DFT results

Al3Ni3Ru2Si2 (space group Amm2, No. 38) was studied in MACE-MPA-0 (machine-learned potential), where its ΔEf equals -0.6 eV per atom.
Within HSE06, PtCs2F4Cl2 (space group I4/mmm, No. 139) is found to have a theoretical widest DOS gap near the Fermi level EF of 3.529 eV and a theoretical energy separation between the highest filled and lowest empty states of 3.529 eV.
Within GGA-PBEsol, AuBaSbTe3 (010) (space group P21/m, No. 11) (4.4 Å film) is found to have a theoretical Eg of 0.7 eV.
Within r²SCAN, a molybdenum-for-tantalum substitution (MoTa) in Pt2RuTa (space group P4/mmm, No. 123) (1 in 8) is found to have an a-axis lattice constant of 3.858 Å, a lattice parameter c of 4.049 Å, an average bond length at the dopant site (12 nearest neighbors) of 2.755 Å and a relative variation of the volume per atom of -0.239 %.
Within SOGGA, Sc2Sb (101) (space group P4/nmm, No. 129) (7.3 Å film) is found to have a D(E) averaged from about 0.2 eV below to about 0.2 eV above EF of 1.183 states/eV per atom.
A neutral chromium monovacancy (VCr) in Cr2K2O7 (space group C2/c, No. 15) (44-atom cell, from the pure elements) was studied in HSE06 (remark: doubtful), where its E_form equals 13.6 eV.
Within MACE-MPA-0 (machine-learned potential), Pt4CaGe2 (001) (space group P42/mnm, No. 136) (9.8 Å film) is found to have a γ_surf of 1.3 J/m^2.
Within PBEsol+SOC, CoRu2 (0001) (space group P-3m1, No. 164) (18.9 Å film) is found to have a theoretical Eg of 0.0 eV.
Lu2BaO4 (space group Fd-3m, No. 227) was studied in SCAN+rVV10 (remark: doubtful: it includes the strain energy of another functional's geometry), where its ΔEf equals -3.6 eV per atom.
Within GGA-PBEsol, Sn3La4Sr2O2 (space group I4/mmm, No. 139) (remark: without LO-TO splitting) is found to have a highest Γ-point phonon frequency of 263 1/cm.
An antimony-for-phosphorus substitution (Sb_P) in VCsP2S7 (space group C2, No. 5) (1 in 6) was studied in r²SCAN, where its cell spin magnetic moment equals 4 μB and its highest spin magnetic moment among all atomic sites equals 1.800 μB.
Within r²SCAN, PtFe3 (0001) (space group P63/mmc, No. 194) (10.6 Å film) is found to have a D(E) averaged from about 0.2 eV below to about 0.2 eV above EF of 0.840 states/eV per atom and a highest spin magnetic moment among all atomic sites of 3.166 μB.